{"formula": "a single Mo adatom on one layer of pseudomorphic Co on Cu(100)", "xc": "PBEsol", "remark": "the same calculation in r2SCAN+rVV10 missed its lab check on metal adatoms; the added element's arrangement is assumed; one such structure, met by chance", "adsorption energy vs. the gas-phase atom in the incorporated or restructured geometry [eV]": -6.096}